## alpha-quartz silica in No. 154, Fe_Si, spin state with total moment 5 μB for defect charge -1 and 4 μB for defect charge -2
HISS + one-dimensional multiphonon theory with HSE06 coupling results
remark: the repulsion is overstated; depends on where the coupling is taken; such values missed their lab check badly, and real capture can be far faster
electron capture cross section by direct multiphonon emission at 300 K for the defect in charge state -1: 2.3e-21 cm²

## bixbyite indium oxide, indium-site vanadium, In site type: 6 × O at mean 2.19 Å, spin polarization 1 μB at q = +1 and 2 μB at q = 0
HISS + one-dimensional multiphonon theory with HSE06 coupling results
remark: the carrier changes its orbital on the way; other routes probably dominate; such values missed their lab check badly, and real capture can be far faster
electron capture cross section by direct multiphonon emission at 300 K for the defect in charge state +1: 2e-15 cm²

## monoclinic HfO2 in P21/c, Os on Hf's site, net spin 2 μB at charge 0 and 1 μB at charge -1
r2SCAN + one-dimensional multiphonon theory with HSE06 coupling results
remark: such values missed their lab check badly, and real capture can be far faster
electron capture cross section by direct multiphonon emission at 300 K for the defect in charge state 0: 4.5e-18 cm²

## β-Si3N4 in P63/m, Se on N's site, on the N site with 3 Si neighbours at a mean 1.74 Å, net spin 0 μB at charge +1 and 1 μB at charge 0, in a metastable form at charge 0
r2SCAN + one-dimensional multiphonon theory with HSE06 coupling results
remark: one charge is never the lowest (negative U); other routes probably dominate; such values missed their lab check badly, and real capture can be far faster
direct MPE hole capture cross section at 300 K (initial charge 0): 1.3e-24 cm²

## β-Ga2O3 in C2/m, interstitial C, net spin 0 μB at charge +2 and 1 μB at charge +1
DD-r2SCAN + one-dimensional multiphonon theory with HSE06 coupling results
remark: one charge is never the lowest (negative U); from an extrapolated curve; other routes probably dominate; such values missed their lab check badly, and real capture can be far faster
electron capture cross section by direct multiphonon emission at 300 K for the defect in charge state +2: 1.1e-14 cm²

## wurtzite gallium nitride in No. 186, Mo_Ga, spin state with total moment 1 μB for defect charge +2 and 2 μB for defect charge +1
DD-r2SCAN + one-dimensional multiphonon theory with HSE06 coupling results
remark: from an extrapolated curve; other routes probably dominate; such values missed their lab check badly, and real capture can be far faster
direct MPE hole capture cross section at 300 K (initial charge +1): 1.4e-22 cm²

## IGZO in No. 10, (Fᵢ + Hᵢ) complex, ordered cation arrangement, net magnetization 2 μB (q = +2), 1 μB (q = +1)
DD-r2SCAN + one-dimensional multiphonon theory with HSE06 coupling results
remark: the same atoms are lower as another defect; from an extrapolated curve; such values missed their lab check badly, and real capture can be far faster
direct MPE hole capture cross section at 300 K (initial charge +1): 3.7e-19 cm²

## 4H-silicon carbide, Pt_Si, h configuration on the Si sublattice, M(q = +2) = 0 μ_B, M(q = +1) = 1 μ_B
r2SCAN + one-dimensional multiphonon theory with HSE06 coupling results
remark: such values missed their lab check badly, and real capture can be far faster
direct MPE hole capture cross section at 300 K (initial charge +1): 4.9e-19 cm²